DFT results

When AlIn2P2Sb(100) (space group No. 107) (7.4 Å slab) is calculated with rev-vdW-DF2, the density of states within about 0.2 eV of the Fermi level is 0.340 states/eV per atom.
We ran DFT (PBEsol) on a thin film exposing the (110) face of HfZnZr (t ≈ 9 Å, outermost Zn atoms replaced with Cd) and found that its density of states within about 0.2 eV of the Fermi level is 0.934 states/eV per atom.
We ran PBEsol+D3 on a 2D sheet of CuO2Sn (space group No. 99) (layer count 2) and found that its density of states within about 0.2 eV of the Fermi level is 0.308 states/eV per atom.
When a thin film exposing the (0001) face of Si2V (≈8-Å-thick layer) is calculated with DFT (PBEsol), the density of states within about 0.2 eV of the Fermi level is 0.671 states/eV per atom, the spin polarisation near the Fermi level is -4.84 % and the largest spin moment on one atom is 0.927 μB.
We ran DFT (r2SCAN) on the (100) surface of D022-TiGa3 (space group I4/mmm) (3.8 Å film) (remark: doubtful) and found that its density of states within about 0.2 eV of the Fermi level is 0.599 states/eV per atom.
We ran DFT (PBEsol) on HfN3NbZr (space group No. 44) and found that its density of states within about 0.2 eV of the Fermi level is 0.319 states/eV per atom.
When a 2D sheet of MoNbS4 (space group No. 8) (layer count 2) is calculated with DFT (PBE), the density of states within about 0.2 eV of the Fermi level is 0.491 states/eV per atom.
We ran DFT (LDA) on the (010) surface of IrRhPd2 (space group C2/m) (8.1 Å film) and found that its density of states within about 0.2 eV of the Fermi level is 1.611 states/eV per atom.